DFT results

crystal  symmetry  case  theory  lowest optical phonon at the zone centre (negative if imaginary) [cm⁻¹]
Ti2AgAl3  Cmmm  -0.75% biaxial strain in the (010) plane  DFT-PBEsol  118.8
trigonal Ge$_2$MgS$_2$Te  P3m1, No. 156  -  DFT-PBEsol  54.00
cubic BaRaCaSeO$_6$  F$\bar{4}$3m, No. 216  -  PET-MAD-S 1.6 (machine-learned potential)  104.0
anti-ThCr2Si2-type Gd$_2$BiO$_2$  -  +1% uniaxial strain parallel to [001]  MACE-MPA-0 (machine-learned potential)  46.98